Relaxed structures from a DFT study of Cu substituting for Si at the coincidence interface of Si-terminated CoSi2(111) with Si-terminated 3C-SiC(111)

They can include metastable forms and reference structures, such as a clean host or a free molecule. Learned potentials proposed many of the starting structures, and made any amorphous part.

A periodic cell (C52Co36CuSi123), relaxed in r2SCAN with the first 53 atoms held:
212
Lattice="11.2757 0 0 -5.6379 9.765 0 0 0 22.6216" pbc="T T T"
Co 0.56 2.131 0.224
Co 3.724 2.077 0.18
Co 7.621 2.184 0.18
Co 5.58 5.506 0.18
Co -4.067 8.218 0.224
Co 3.518 9.182 0.224
Co -1.726 5.23 0.847
Co 1.977 5.653 0.847
Co -0.24 8.648 0.847
Si 2.005 0.775 1.145
Si 9.608 1.346 1.145
Si 5.312 7.645 1.145
Si 5.624 1.184 1.162
Si 0.259 4.25 1.183
Si 3.857 4.306 1.162
Si 7.444 4.276 1.162
Si -2.081 7.419 1.183
Si 1.834 7.861 1.183
Si 0.004 0 19.827
Si 6.062 1.487 19.945
Si 0.769 2.977 19.949
Si 3.901 3.776 19.945
Si 6.963 4.503 19.945
Si -3.438 7.615 19.949
Si 2.681 8.939 19.949
Si 2.999 0.852 20.002
Si 9.044 2.169 20.002
Si -1.332 5.279 19.962
Si 1.738 5.97 19.962
Si 4.882 6.745 20.002
Si -0.395 8.283 19.962
C -0.994 3.494 20.524
C 2.13 4.197 20.493
C -3.062 5.826 20.493
C 3.115 7.154 20.524
C -2.11 8.883 20.524
C 0.944 9.508 20.493
C 9.593 0.386 20.564
C 1.181 1.268 20.564
C 4.352 2.074 20.629
C 7.309 2.729 20.629
C 5.264 4.963 20.629
C 0.004 6.51 20.604
C 6.151 8.112 20.564
Si 5.642 3.255 22.177
Si 0.004 0 22.281
Si 2.08 3.745 22.298
Si -3.429 6.095 22.298
Si 1.361 9.69 22.298
Si -1.45 3.329 22.35
Si 3.486 6.842 22.35
Si -2.024 9.36 22.35
Si 0.004 6.51 22.529
Si 0.11 2.128 2.627
Si 3.7 2.136 2.612
Si 7.495 2.162 2.617
Si 5.564 5.447 2.607
Si -3.908 8.545 2.628
Si 3.66 8.812 2.634
Si -2.044 5.427 2.985
Si 1.768 5.36 2.993
Si -0.054 8.677 3.006
Co 1.877 0.959 3.414
Co 5.602 1.105 3.438
Co 9.418 1.174 3.414
Co -0.135 4.28 3.445
Co 3.695 4.303 3.417
Co 1.845 7.574 3.447
Co 5.452 7.597 3.413
Co 7.35 4.316 3.453
Co -1.982 7.607 3.495
Si 1.818 3.155 4.247
Si 3.711 -0.001 4.328
Si 7.508 0.042 4.253
Si 5.526 3.226 4.285
Si 9.244 3.258 4.305
Si -0.093 6.481 4.32
Si 3.688 6.47 4.305
Si 7.342 6.511 4.277
Si 5.574 9.75 4.278
Si 1.774 1.031 5.778
Si 5.509 1.045 5.782
Si 9.316 1.069 5.77
Si -0.11 4.302 5.776
Si 3.645 4.336 5.756
Si 7.37 4.303 5.774
Si -2.001 7.554 5.809
Si 1.772 7.58 5.776
Si 5.516 7.591 5.768
Co 1.785 3.237 6.529
Co 1.766 9.736 6.542
Co 5.471 3.203 6.568
Co 9.27 3.251 6.556
Co -0.103 6.474 6.576
Co 3.634 6.514 6.577
Co 7.402 6.475 6.573
Co -2.01 9.7 6.615
Co 5.533 9.734 6.627
Si 7.397 2.154 7.248
Si 5.506 5.386 7.248
Si -0.123 2.16 7.305
Si 3.604 2.097 7.357
Si -1.985 5.391 7.378
Si 1.775 5.402 7.364
Si -3.905 8.62 7.418
Si -0.123 8.635 7.383
Si 3.633 8.686 7.412
Si 5.359 3.147 8.847
Si 9.283 3.225 8.82
Si 1.775 3.269 8.822
Si -0.106 6.451 8.837
Si 3.591 6.561 8.842
Si 1.663 9.743 8.826
Si 7.397 6.412 8.862
Si -2.078 9.612 8.892
Si 5.497 9.71 8.976
Co 7.303 2.157 9.462
Co 5.45 5.361 9.452
Co -0.09 2.165 9.559
Co 3.416 1.926 9.711
Co -1.894 5.327 9.784
Co 1.793 5.475 9.764
Co -3.949 8.504 9.806
Co -0.199 8.58 9.798
Co 3.495 8.776 9.821
Si 5.468 1.055 10.204
Si 9.215 1.243 10.229
Si 3.627 4.214 10.212
Si 0.002 4.265 10.236
Si 7.345 4.315 10.16
Si -2.046 7.462 10.224
Si 5.344 7.471 10.246
Si 1.707 7.603 10.208
Cu 1.484 0.944 10.781
Si -1.337 5.288 12.28
Si 1.77 5.961 12.285
Si -0.332 8.305 12.251
Si 2.753 8.961 12.303
Si 3.159 0.853 12.384
Si 9.144 2.196 12.445
Si 0.83 3.046 12.384
Si -3.405 7.622 12.37
Si 6.129 1.506 12.452
Si 3.943 3.793 12.482
Si 6.993 4.512 12.467
Si 4.866 6.776 12.466
Si -5.538 9.764 12.55
C 0.028 6.514 12.921
C 1.362 1.305 13.039
C -0.892 3.518 13.021
C 2.177 4.246 13.035
C -3.019 5.824 13.017
C 3.098 7.216 13.004
C -2.069 8.845 12.988
C 0.988 9.509 12.979
C 9.635 0.462 13.066
C 4.413 2.059 13.092
C 7.426 2.744 13.061
C 5.267 5.024 13.077
C 6.154 8.038 13.106
Si 0.029 6.518 14.844
Si -0.857 3.522 14.911
Si 2.183 4.27 14.929
Si -2.995 5.788 14.919
Si 3.071 7.244 14.901
Si -2.1 8.799 14.891
Si 0.93 9.504 14.89
Si 9.589 0.48 14.952
Si 1.346 1.28 14.951
Si 4.381 2.027 14.966
Si 7.414 2.75 14.952
Si 5.252 5.022 14.964
Si 6.133 8.022 14.979
C 4.826 0.265 15.542
C 7.848 0.988 15.549
C -0.409 1.767 15.529
C 0.446 4.774 15.521
C -1.689 7.036 15.511
C 1.335 7.75 15.509
C 4.377 8.489 15.544
C -3.838 9.295 15.535
C 2.633 2.529 15.563
C 5.683 3.268 15.572
C 8.701 4.019 15.553
C 3.503 5.511 15.556
C 6.558 6.271 15.574
Si 4.787 0.259 17.447
Si 7.824 0.971 17.445
Si -0.433 1.762 17.42
Si 0.436 4.771 17.424
Si -1.698 7.03 17.419
Si 1.324 7.749 17.417
Si 4.368 8.488 17.427
Si -3.856 9.295 17.423
Si 2.603 2.535 17.454
Si 5.665 3.262 17.451
Si 8.699 3.999 17.453
Si 3.501 5.523 17.455
Si 6.563 6.272 17.46
C 0.023 0.003 17.971
C 0.843 3.017 18.045
C -3.42 7.554 18.046
C 2.638 8.975 18.045
C 3.043 0.801 18.08
C 6.08 1.503 18.059
C 9.101 2.22 18.075
C 3.93 3.776 18.062
C 6.972 4.5 18.066
C -1.289 5.276 18.059
C 1.746 6.004 18.059
C 4.838 6.756 18.085
C -0.401 8.267 18.057

A periodic cell (C52Co36CuSi123), relaxed in r2SCAN with the first 53 atoms held:
212
Lattice="11.2757 0 0 -5.6379 9.765 0 0 0 22.6216" pbc="T T T"
Co 0.56 2.131 0.224
Co 3.724 2.077 0.18
Co 7.621 2.184 0.18
Co 5.58 5.506 0.18
Co -4.067 8.218 0.224
Co 3.518 9.182 0.224
Co -1.726 5.23 0.847
Co 1.977 5.653 0.847
Co -0.24 8.648 0.847
Si 2.005 0.775 1.145
Si 9.608 1.346 1.145
Si 5.312 7.645 1.145
Si 5.624 1.184 1.162
Si 0.259 4.25 1.183
Si 3.857 4.306 1.162
Si 7.444 4.276 1.162
Si -2.081 7.419 1.183
Si 1.834 7.861 1.183
Si 0.004 0 19.827
Si 6.062 1.487 19.945
Si 0.769 2.977 19.949
Si 3.901 3.776 19.945
Si 6.963 4.503 19.945
Si -3.438 7.615 19.949
Si 2.681 8.939 19.949
Si 2.999 0.852 20.002
Si 9.044 2.169 20.002
Si -1.332 5.279 19.962
Si 1.738 5.97 19.962
Si 4.882 6.745 20.002
Si -0.395 8.283 19.962
C -0.994 3.494 20.524
C 2.13 4.197 20.493
C -3.062 5.826 20.493
C 3.115 7.154 20.524
C -2.11 8.883 20.524
C 0.944 9.508 20.493
C 9.593 0.386 20.564
C 1.181 1.268 20.564
C 4.352 2.074 20.629
C 7.309 2.729 20.629
C 5.264 4.963 20.629
C 0.004 6.51 20.604
C 6.151 8.112 20.564
Si 5.642 3.255 22.177
Si 0.004 0 22.281
Si 2.08 3.745 22.298
Si -3.429 6.095 22.298
Si 1.361 9.69 22.298
Si -1.45 3.329 22.35
Si 3.486 6.842 22.35
Si -2.024 9.36 22.35
Si 0.004 6.51 22.529
Si 0.203 2.11 2.625
Si 3.796 2.11 2.603
Si 7.593 2.128 2.604
Si 5.685 5.41 2.608
Si -3.797 8.535 2.631
Si 3.759 8.787 2.631
Si 1.976 5.304 2.986
Si -1.801 5.392 3.003
Si 0.138 8.622 2.989
Co 1.994 0.935 3.396
Co 5.712 1.051 3.406
Co 9.522 1.139 3.406
Co 3.886 4.237 3.441
Co 7.568 4.298 3.405
Co -1.816 7.586 3.439
Co 5.588 7.561 3.398
Co 0.071 4.245 3.502
Co 2.019 7.521 3.46
Si 7.645 0.015 4.248
Si 2.006 3.113 4.236
Si 5.747 3.187 4.234
Si 7.52 6.471 4.229
Si -5.568 9.714 4.234
Si -1.821 3.204 4.318
Si 3.861 6.407 4.308
Si 0.099 6.453 4.316
Si -1.791 9.728 4.298
Si 1.993 1.012 5.729
Si 5.694 1.003 5.744
Si 5.754 7.506 5.74
Si 9.51 1.008 5.76
Si 7.656 4.217 5.753
Si 0.13 4.257 5.798
Si 3.924 4.296 5.763
Si -1.785 7.508 5.759
Si 1.996 7.562 5.779
Co 2.045 3.226 6.516
Co 5.783 3.16 6.459
Co -3.618 6.368 6.519
Co -5.504 9.659 6.546
Co 1.936 9.732 6.542
Co -1.725 3.14 6.618
Co 0.114 6.449 6.575
Co 3.884 6.477 6.583
Co -1.821 9.656 6.585
Si 0.2 2.07 7.263
Si 3.94 2.099 7.278
Si 5.746 5.292 7.315
Si 2.011 5.433 7.326
Si -3.67 8.491 7.344
Si 0.076 8.598 7.346
Si 3.834 8.669 7.324
Si 7.635 2.133 7.429
Si -1.691 5.286 7.353
Si 2.161 3.484 8.756
Si -3.468 6.161 8.764
Si 3.832 6.583 8.837
Si -1.866 9.515 8.826
Si -5.448 9.578 8.802
Si 1.793 9.736 8.807
Si -1.48 3.067 8.888
Cu 5.848 3.099 8.919
Si 0.138 6.44 8.857
Co 3.601 1.944 9.491
Co 0.644 2.041 9.51
Co 5.812 5.56 9.55
Co 3.717 8.919 9.649
Co -0.035 8.588 9.748
Co -1.6 5.177 9.797
Co 2.045 5.551 9.772
Co -3.818 8.131 9.827
Co 8.152 1.869 9.898
Si 4.021 4.195 10.138
Si 5.706 1.124 10.183
Si 7.611 4.122 10.202
Si -1.786 7.344 10.226
Si 2.09 0.529 10.322
Si 0.349 4.168 10.253
Si 1.95 7.708 10.26
Si 5.364 7.58 10.363
Si 10.189 1.045 10.463
Si -1.385 5.295 12.249
Si 1.742 5.988 12.293
Si -3.511 7.629 12.33
Si -0.427 8.304 12.296
Si 8.974 2.225 12.401
Si 0.786 3.065 12.434
Si 2.584 8.979 12.44
Si 11.168 0.12 12.528
Si 2.952 0.803 12.503
Si 6.01 1.504 12.467
Si 3.884 3.807 12.456
Si 6.929 4.547 12.451
Si 4.777 6.833 12.517
C -0.018 6.518 12.922
C -0.985 3.522 12.988
C 2.14 4.274 13.045
C -3.078 5.846 13
C -2.174 8.816 13.019
C 0.851 9.52 13.042
C 9.427 0.505 13.139
C 1.223 1.339 13.108
C 4.279 2.042 13.066
C 7.29 2.772 13.084
C 5.198 5.059 13.065
C 3.021 7.245 13.063
C 6.057 8.12 13.091
Si -0.022 6.523 14.85
Si -0.932 3.529 14.897
Si 2.139 4.287 14.938
Si -3.053 5.806 14.901
Si 3.012 7.265 14.943
Si -2.179 8.792 14.913
Si 0.838 9.518 14.941
Si 9.474 0.51 14.993
Si 1.253 1.308 14.979
Si 4.294 2.034 14.963
Si 7.331 2.767 14.966
Si 5.194 5.044 14.959
Si 6.066 8.065 14.965
C 8.635 4.035 15.546
C 0.391 4.777 15.513
C -1.74 7.037 15.519
C 1.273 7.761 15.534
C 4.742 0.274 15.56
C 7.751 1.01 15.591
C -0.498 1.786 15.553
C 2.566 2.546 15.58
C 5.604 3.281 15.568
C 3.454 5.528 15.571
C 6.502 6.298 15.558
C 4.313 8.517 15.559
C -3.904 9.315 15.551
Si -0.481 1.774 17.432
Si 8.661 4.009 17.449
Si 0.401 4.774 17.421
Si 6.528 6.286 17.449
Si -1.732 7.032 17.422
Si 1.287 7.755 17.432
Si 4.333 8.502 17.435
Si -3.896 9.304 17.43
Si 4.74 0.268 17.459
Si 7.772 0.983 17.468
Si 2.566 2.546 17.463
Si 5.621 3.27 17.451
Si 3.47 5.532 17.464
C 11.264 0.015 17.978
C -3.45 7.56 18.047
C 3.007 0.81 18.089
C 6.037 1.513 18.07
C 9.061 2.23 18.087
C 0.809 3.023 18.051
C 3.898 3.785 18.069
C 6.938 4.509 18.06
C -1.318 5.279 18.06
C 1.716 6.008 18.062
C 4.81 6.767 18.087
C -0.435 8.273 18.063
C 2.605 8.983 18.053

A periodic cell (C52Co36CuSi123), relaxed in r2SCAN with the first 53 atoms held:
212
Lattice="11.2757 0 0 -5.6379 9.765 0 0 0 22.6216" pbc="T T T"
Co 0.56 2.131 0.224
Co 3.724 2.077 0.18
Co 7.621 2.184 0.18
Co 5.58 5.506 0.18
Co -4.067 8.218 0.224
Co 3.518 9.182 0.224
Co -1.726 5.23 0.847
Co 1.977 5.653 0.847
Co -0.24 8.648 0.847
Si 2.005 0.775 1.145
Si 9.608 1.346 1.145
Si 5.312 7.645 1.145
Si 5.624 1.184 1.162
Si 0.259 4.25 1.183
Si 3.857 4.306 1.162
Si 7.444 4.276 1.162
Si -2.081 7.419 1.183
Si 1.834 7.861 1.183
Si 0.004 0 19.827
Si 6.062 1.487 19.945
Si 0.769 2.977 19.949
Si 3.901 3.776 19.945
Si 6.963 4.503 19.945
Si -3.438 7.615 19.949
Si 2.681 8.939 19.949
Si 2.999 0.852 20.002
Si 9.044 2.169 20.002
Si -1.332 5.279 19.962
Si 1.738 5.97 19.962
Si 4.882 6.745 20.002
Si -0.395 8.283 19.962
C -0.994 3.494 20.524
C 2.13 4.197 20.493
C -3.062 5.826 20.493
C 3.115 7.154 20.524
C -2.11 8.883 20.524
C 0.944 9.508 20.493
C 9.593 0.386 20.564
C 1.181 1.268 20.564
C 4.352 2.074 20.629
C 7.309 2.729 20.629
C 5.264 4.963 20.629
C 0.004 6.51 20.604
C 6.151 8.112 20.564
Si 5.642 3.255 22.177
Si 0.004 0 22.281
Si 2.08 3.745 22.298
Si -3.429 6.095 22.298
Si 1.361 9.69 22.298
Si -1.45 3.329 22.35
Si 3.486 6.842 22.35
Si -2.024 9.36 22.35
Si 0.004 6.51 22.529
Si 0.161 2.139 2.625
Si 3.75 2.141 2.613
Si 7.553 2.173 2.613
Si 5.624 5.451 2.613
Si -3.858 8.559 2.626
Si 3.71 8.83 2.626
Si 1.872 5.366 2.995
Si -1.92 5.463 2.995
Si 0.06 8.7 2.995
Co 1.935 0.966 3.413
Co 5.672 1.125 3.435
Co 9.478 1.189 3.413
Co 3.783 4.294 3.435
Co 7.471 4.346 3.436
Co 5.514 7.609 3.413
Co -0.035 4.299 3.459
Co -1.89 7.649 3.458
Co 1.937 7.58 3.458
Si 5.642 3.255 4.248
Si 0.004 0 4.283
Si 3.795 0.03 4.321
Si 7.592 0.059 4.26
Si 1.9 3.163 4.26
Si 9.358 3.268 4.322
Si 0.004 6.509 4.318
Si 3.772 6.468 4.32
Si 7.434 6.542 4.26
Si 1.881 1.054 5.77
Si 5.638 1.073 5.768
Si 9.43 1.097 5.77
Si 0.014 4.328 5.784
Si 7.537 4.341 5.769
Si 3.758 4.353 5.768
Si -1.887 7.592 5.783
Si 1.89 7.608 5.784
Si 5.618 7.613 5.77
Co 1.882 3.255 6.55
Co 5.644 3.255 6.514
Co -3.75 6.514 6.55
Co 1.887 9.761 6.549
Co 0.006 0 6.59
Co -1.841 3.264 6.593
Co 0.006 6.51 6.572
Co 3.741 6.534 6.593
Co -1.883 9.732 6.593
Si 3.776 2.16 7.24
Si 7.528 2.182 7.241
Si 5.631 5.421 7.24
Si 0.034 2.143 7.444
Si -1.867 5.422 7.366
Si 1.887 5.43 7.366
Si -3.789 8.671 7.445
Si 0.002 8.676 7.366
Si 3.775 8.715 7.442
Si 7.447 0.008 8.829
Si 1.93 3.318 8.829
Si 5.644 3.256 8.793
Si 7.556 6.44 8.83
Si 0.007 6.51 8.823
Si -1.785 3.256 8.857
Si 3.72 6.586 8.857
Si -1.916 9.688 8.857
Cu -5.63 9.764 9.044
Co 3.762 2.13 9.455
Co 7.561 2.187 9.458
Co 5.612 5.449 9.455
Co -1.793 5.376 9.783
Co 1.888 5.519 9.782
Co -0.075 8.636 9.781
Co 0.194 2.266 9.903
Co -3.761 8.469 9.905
Co 3.587 8.796 9.904
Si 5.677 1.132 10.159
Si 3.789 4.288 10.158
Si 7.467 4.345 10.16
Si 0.088 4.382 10.214
Si -1.875 7.503 10.214
Si 1.809 7.645 10.214
Si 2.025 0.969 10.258
Si 9.435 1.264 10.26
Si 5.475 7.533 10.259
Si 0.769 2.95 12.33
Si -1.359 5.293 12.277
Si 1.741 5.939 12.278
Si -3.463 7.629 12.329
Si -0.368 8.3 12.278
Si 2.705 8.955 12.33
Si 3.013 0.8 12.444
Si 9.083 2.208 12.445
Si 4.829 6.761 12.444
Si 6.066 1.493 12.455
Si 3.903 3.77 12.454
Si 6.957 4.505 12.454
Si 0.003 0.001 12.635
C 0.004 6.511 12.928
C -0.928 3.516 13.006
C 2.128 4.202 12.994
C -3.058 5.827 12.994
C 3.063 7.202 13.006
C -2.123 8.815 13.006
C 0.942 9.505 12.994
C 9.556 0.471 13.099
C 1.272 1.258 13.098
C 4.331 2.022 13.064
C 7.365 2.738 13.064
C 5.228 5.008 13.064
C 6.096 8.039 13.098
Si 0.004 6.511 14.847
Si -0.89 3.52 14.902
Si 2.147 4.249 14.903
Si -3.027 5.786 14.903
Si 3.041 7.233 14.902
Si -2.139 8.78 14.902
Si 0.891 9.498 14.903
Si 9.539 0.483 14.983
Si 1.292 1.267 14.982
Si 4.335 2.011 14.952
Si 7.373 2.746 14.952
Si 5.217 5.01 14.952
Si 6.094 8.017 14.983
C 4.787 0.255 15.544
C -0.455 1.768 15.55
C 8.668 4.016 15.544
C 0.42 4.765 15.514
C 3.47 5.496 15.544
C -1.716 7.023 15.513
C 1.308 7.744 15.513
C 4.341 8.485 15.55
C -3.875 9.28 15.549
C 7.804 0.987 15.563
C 2.595 2.518 15.562
C 5.642 3.256 15.564
C 6.526 6.263 15.562
Si 4.765 0.255 17.448
Si -0.459 1.762 17.431
Si 5.642 3.256 17.446
Si 8.679 3.997 17.448
Si 0.421 4.766 17.42
Si 3.481 5.515 17.448
Si -1.716 7.022 17.42
Si 1.307 7.744 17.42
Si 4.348 8.484 17.431
Si -3.877 9.286 17.431
Si 7.799 0.969 17.454
Si 2.583 2.531 17.454
Si 6.543 6.267 17.454
C 0.004 0 17.974
C 0.827 3.014 18.048
C -3.436 7.546 18.048
C 2.621 8.972 18.048
C 3.025 0.797 18.081
C 6.06 1.5 18.061
C 9.079 2.219 18.081
C 3.913 3.772 18.061
C 6.953 4.495 18.061
C -1.303 5.27 18.057
C 1.732 6 18.057
C 4.821 6.751 18.081
C -0.417 8.263 18.057

A periodic cell (C52Co36CuSi123), relaxed in r2SCAN with the first 53 atoms held:
212
Lattice="11.2757 0 0 -5.6379 9.765 0 0 0 22.6216" pbc="T T T"
Co 0.56 2.131 0.224
Co 3.724 2.077 0.18
Co 7.621 2.184 0.18
Co 5.58 5.506 0.18
Co -4.067 8.218 0.224
Co 3.518 9.182 0.224
Co -1.726 5.23 0.847
Co 1.977 5.653 0.847
Co -0.24 8.648 0.847
Si 2.005 0.775 1.145
Si 9.608 1.346 1.145
Si 5.312 7.645 1.145
Si 5.624 1.184 1.162
Si 0.259 4.25 1.183
Si 3.857 4.306 1.162
Si 7.444 4.276 1.162
Si -2.081 7.419 1.183
Si 1.834 7.861 1.183
Si 0.004 0 19.827
Si 6.062 1.487 19.945
Si 0.769 2.977 19.949
Si 3.901 3.776 19.945
Si 6.963 4.503 19.945
Si -3.438 7.615 19.949
Si 2.681 8.939 19.949
Si 2.999 0.852 20.002
Si 9.044 2.169 20.002
Si -1.332 5.279 19.962
Si 1.738 5.97 19.962
Si 4.882 6.745 20.002
Si -0.395 8.283 19.962
C -0.994 3.494 20.524
C 2.13 4.197 20.493
C -3.062 5.826 20.493
C 3.115 7.154 20.524
C -2.11 8.883 20.524
C 0.944 9.508 20.493
C 9.593 0.386 20.564
C 1.181 1.268 20.564
C 4.352 2.074 20.629
C 7.309 2.729 20.629
C 5.264 4.963 20.629
C 0.004 6.51 20.604
C 6.151 8.112 20.564
Si 5.642 3.255 22.177
Si 0.004 0 22.281
Si 2.08 3.745 22.298
Si -3.429 6.095 22.298
Si 1.361 9.69 22.298
Si -1.45 3.329 22.35
Si 3.486 6.842 22.35
Si -2.024 9.36 22.35
Si 0.004 6.51 22.529
Si 0.142 2.155 2.625
Si 3.74 2.157 2.612
Si 7.55 2.189 2.612
Si 5.614 5.466 2.611
Si -3.874 8.571 2.621
Si 3.701 8.841 2.625
Si 1.849 5.399 2.997
Si -1.94 5.496 2.992
Si 0.043 8.736 2.994
Co 1.915 0.983 3.403
Co 5.668 1.159 3.435
Co 9.468 1.202 3.414
Co -0.058 4.325 3.444
Co 3.76 4.32 3.427
Co 7.462 4.368 3.435
Co 5.502 7.623 3.412
Co 1.913 7.609 3.464
Co -1.904 7.682 3.465
Si 1.878 3.188 4.245
Si 5.625 3.288 4.245
Si -0.009 0.015 4.297
Si 3.787 0.071 4.298
Si 7.577 0.085 4.261
Si 9.344 3.286 4.315
Si -0.019 6.537 4.318
Si 3.753 6.497 4.316
Si 7.42 6.565 4.268
Si 1.844 1.088 5.754
Si 5.63 1.12 5.761
Si 9.421 1.111 5.769
Si -0.013 4.366 5.768
Si 3.739 4.383 5.762
Si 7.524 4.374 5.769
Si -1.897 7.634 5.791
Si 1.858 7.635 5.786
Si 5.604 7.644 5.771
Co 3.738 0.039 6.523
Co 1.849 3.29 6.528
Co 5.634 3.3 6.512
Co 7.502 0.022 6.551
Co -1.857 3.284 6.585
Co -0.017 6.535 6.572
Co -3.764 6.553 6.563
Co 3.719 6.567 6.591
Co -0.009 0.018 6.661
Si 3.747 2.207 7.221
Si 7.516 2.21 7.239
Si 5.612 5.462 7.243
Si 0.016 2.186 7.406
Si -1.888 5.444 7.367
Si 1.858 5.455 7.36
Si -0.059 8.713 7.394
Si 3.729 8.734 7.421
Si -3.776 8.699 7.452
Si 7.42 0.02 8.828
Si 1.898 3.335 8.81
Si 5.627 3.28 8.787
Si -0.014 6.519 8.827
Si 7.516 6.47 8.844
Si -1.81 3.265 8.852
Si 3.688 6.599 8.852
Cu -2.004 9.604 8.877
Si 5.606 9.761 8.975
Co 3.731 2.166 9.424
Co 7.525 2.197 9.454
Co 5.581 5.465 9.464
Co 0.173 2.185 9.827
Co -1.815 5.395 9.764
Co 1.864 5.521 9.781
Co -0.063 8.614 9.828
Co 3.611 8.839 9.863
Co -3.951 8.487 10.025
Si 5.633 1.134 10.138
Si 0.062 4.349 10.212
Si 3.76 4.28 10.167
Si 7.446 4.357 10.157
Si -1.955 7.551 10.188
Si 1.815 7.653 10.224
Si 2.026 0.945 10.257
Si 9.401 1.291 10.275
Si 5.373 7.519 10.333
Si 0.775 2.942 12.342
Si -1.352 5.282 12.279
Si 1.739 5.93 12.28
Si -3.467 7.61 12.348
Si -0.362 8.288 12.271
Si 2.716 8.944 12.339
Si 6.077 1.484 12.439
Si 3.018 0.791 12.457
Si 9.097 2.19 12.462
Si 3.905 3.762 12.459
Si 6.963 4.494 12.459
Si 4.824 6.745 12.498
Si -5.588 9.725 12.584
C 0.006 6.501 12.93
C -0.92 3.504 13.009
C 2.13 4.193 12.997
C -3.05 5.811 12.999
C 3.057 7.191 13.021
C -2.119 8.806 13.003
C 0.949 9.497 12.992
C 9.588 0.449 13.088
C 1.285 1.25 13.103
C 4.34 2.012 13.059
C 7.375 2.726 13.063
C 5.233 4.99 13.076
C 6.102 8.006 13.142
Si 0.006 6.504 14.849
Si -0.883 3.51 14.905
Si 2.151 4.241 14.908
Si -3.022 5.775 14.909
Si 3.039 7.227 14.913
Si -2.135 8.774 14.903
Si 0.897 9.492 14.901
Si 9.554 0.47 14.974
Si 1.299 1.259 14.982
Si 4.341 2.003 14.951
Si 7.38 2.736 14.952
Si 5.223 4.998 14.962
Si 6.099 8.003 15.003
C 4.792 0.248 15.543
C -0.447 1.759 15.549
C 8.674 4.006 15.546
C 0.424 4.758 15.516
C 3.473 5.489 15.548
C -1.713 7.017 15.515
C 1.307 7.739 15.518
C 7.815 0.977 15.558
C 2.602 2.511 15.564
C 5.648 3.245 15.566
C 6.532 6.248 15.576
C 4.344 8.476 15.558
C -3.869 9.273 15.555
Si 4.768 0.251 17.448
Si -0.455 1.756 17.43
Si 5.645 3.249 17.448
Si 8.682 3.991 17.45
Si 0.423 4.761 17.421
Si -1.714 7.018 17.421
Si 1.307 7.741 17.422
Si 4.349 8.48 17.435
Si -3.873 9.282 17.433
Si 7.804 0.964 17.451
Si 2.587 2.527 17.455
Si 3.483 5.511 17.451
Si 6.547 6.259 17.461
C 0.83 3.01 18.048
C -3.434 7.543 18.05
C 2.622 8.968 18.05
C -5.631 9.761 17.976
C 3.029 0.794 18.083
C 6.064 1.494 18.061
C 9.083 2.214 18.081
C 3.916 3.768 18.062
C 6.957 4.488 18.064
C -1.301 5.266 18.058
C 1.733 5.996 18.058
C 4.823 6.746 18.084
C -0.417 8.259 18.058
